First-principles data

unimolecular rate theory on ωB97M-V//PBE0-D3(BJ) predicts that gaseous CH3CH2NH2 (10 Pa in 100 Pa of N2) (remark: this method missed its lab check on main-group rates) has a decadic logarithm of the overall unimolecular decomposition rate by single-step reactions, in s⁻¹, at 100 °C of -26.2, a decadic logarithm of the overall unimolecular decomposition rate by single-step reactions, in s⁻¹, at 200 °C of -17.8, a decadic logarithm of the overall unimolecular decomposition rate by single-step reactions, in s⁻¹, at 300 °C of -12.2, a decadic logarithm of the overall unimolecular decomposition rate by single-step reactions, in s⁻¹, at 400 °C of -8.0 and a temperature giving a total first-order rate constant of 0.01 s⁻¹ for one-step unimolecular decomposition of 625 °C.

unimolecular rate theory on CCSD(T)//PBE0-D3(BJ) gives gaseous Al(N(CH3)2)2(Me-amd) (10 Pa in 100 Pa of N2, Me-amd: N,N'-dimethylacetamidinate) (remark: the same calculation in ωB97M-V missed its lab check on main-group rates) a decadic logarithm of the overall unimolecular decomposition rate by single-step reactions, in s⁻¹, at 400 °C of -1.7.